* Heusler LaAg₂In: DFT-r2SCAN density of states within about 0.4 eV of the Fermi level 0.433 states/eV per atom
* orthorhombic TaNb₄Mo (space group Cmmm): DFT-PBEsol density of states within about 0.4 eV of the Fermi level 1.178 states/eV per atom, shear modulus (Hill average) 36.41 GPa, Young's modulus (Hill average) 103.0 GPa, highest zone-centre vibration of the computed cell 236.0 cm⁻¹, energy of mixing from Nb5Mo and Ta5Mo in the Cmmm structure -8.647 meV/atom, Poisson's ratio (Hill average) 0.414
* rhombohedral WNi₃ (space group R-3m): OFR2 density of states within about 0.4 eV of the Fermi level 1.333 states/eV per atom, spin polarisation near the Fermi level 32.81 %, largest spin moment on one atom 0.726 μB
* monoclinic La₆As₂SbBi₃ (space group C2/m), under an applied pressure of 6 GPa: DFT-r2SCAN density of states within about 0.4 eV of the Fermi level 0.159 states/eV per atom
* Ba4ZnAu (space group P4/mmm): DFT-PBEsol density of states within about 0.4 eV of the Fermi level 1.296 states/eV per atom, highest zone-centre vibration of the computed cell 100.5 cm⁻¹
* rhombohedral In₄Ga₃N₃As₄ (space group R3m): DFT-PBEsol density of states within about 0.4 eV of the Fermi level 0.104 states/eV per atom
* hexagonal Mg₂CaBN₃ (space group P6₃/mmc): SOGGA density of states within about 0.4 eV of the Fermi level 0.210 states/eV per atom
* orthorhombic WTiMo₂Te₈ (space group Pmm2): r2SCAN-L density of states within about 0.4 eV of the Fermi level 0.475 states/eV per atom
* cubic VCo₃ (space group Pm-3m): DFT-PBEsol density of states within about 0.4 eV of the Fermi level 0.987 states/eV per atom
* tetragonal La₂Rh₄NiPtB₂ (space group I4/mmm): DFT-HSE06 density of states within about 0.4 eV of the Fermi level 0.129 states/eV per atom, shear modulus (Hill average) 63.73 GPa, Young's modulus (Hill average) 170.7 GPa, highest zone-centre vibration of the computed cell 607.8 cm⁻¹, energy of mixing from LaRh2PtB and LaRh2NiB in the P4/mmm structure -2.136 meV/atom, Poisson's ratio (Hill average) 0.339
* tetragonal VMo₅Ni₂ (space group P-4m2): DFT-r2SCAN density of states within about 0.4 eV of the Fermi level 1.155 states/eV per atom, shear modulus (Hill average) 110.2 GPa, Young's modulus (Hill average) 288.9 GPa, highest zone-centre vibration of the computed cell 304.2 cm⁻¹, energy of mixing from V3Ni and Mo3Ni in the Pm-3n structure 3.126 meV/atom, Poisson's ratio (Hill average) 0.311
* Ta4Mo3Pt (space group Pmmm): r2SCAN+D3(BJ)-ATM density of states within about 0.4 eV of the Fermi level 0.577 states/eV per atom
* tetragonal LuTi₂Ga₄ (space group I4/mmm): DFT (LDA) density of states within about 0.4 eV of the Fermi level 0.805 states/eV per atom
* α-MoB₂: optB86b-vdW density of states within about 0.4 eV of the Fermi level 0.496 states/eV per atom
* monoclinic Ti₁₀PbSi (space group C2/m): DFT-HSE06 density of states within about 0.4 eV of the Fermi level 0.700 states/eV per atom, highest zone-centre vibration of the computed cell 305.0 cm⁻¹
* triclinic MoV₄ (space group P-1): DFT-PBEsol density of states within about 0.4 eV of the Fermi level 1.315 states/eV per atom
* tetragonal Ta₂WMo (space group P4/mmm): r2SCAN+SOC density of states within about 0.4 eV of the Fermi level 0.756 states/eV per atom
* trigonal Pt₅Se₆Te₄ (space group P3m1), under an applied pressure of 1.5 GPa: optB86b-vdW density of states within about 0.4 eV of the Fermi level 0.338 states/eV per atom
* Ge2P3N (space group P21): DFT-r2SCAN density of states within about 0.4 eV of the Fermi level 0.133 states/eV per atom
* orthorhombic HfZrIr₄Ga₂ (space group Cmmm): DFT (LDA) density of states within about 0.4 eV of the Fermi level 0.250 states/eV per atom
* cubic MnIn₄ (space group Im-3m): DFT-r2SCAN density of states within about 0.4 eV of the Fermi level 0.419 states/eV per atom, highest zone-centre vibration of the computed cell 249.4 cm⁻¹, largest spin moment on one atom 3.278 μB
* monoclinic Mg₆IrRh₂Cu₃ (space group C2/m): r2SCAN+SOC density of states within about 0.4 eV of the Fermi level 0.321 states/eV per atom
* orthorhombic Ca₂Co₂AgAuGe₄ (space group C222): optB86b-vdW (remark: not the ground state) density of states within about 0.4 eV of the Fermi level 0.633 states/eV per atom, spin polarisation near the Fermi level -20.58 %, largest spin moment on one atom 1.030 μB
* monoclinic Ba₂Ca₂Ag₃AuBi₄ (space group Cm): DFT-HSE06 density of states within about 0.4 eV of the Fermi level 0.047 states/eV per atom